Computed values

Within mBEEF, PtZnPb$_2$O$_6$ in R3 (R3 ordering, 40% unlike pairs) (remark: doubtful: it includes the strain energy of another functional's geometry) is found to have a ΔE relative to the R3 ordered structure (68% unlike pairs) of -47.01 meV/atom.